Formula; Symmetry; Case; Method; Remark; Result
Ag₂HgS₃SeSn; #8; uniaxial strain ε = +2% along [010]; PET-MAD-S 1.6 (machine-learned potential); without LO-TO splitting; highest optical phonon frequency at Γ 316 1/cm
AlIn₂N₄Sc; #160; -; DFT-r2SCAN; doubtful; hole effective mass m_h* harmonically averaged over directions 0.624 m_e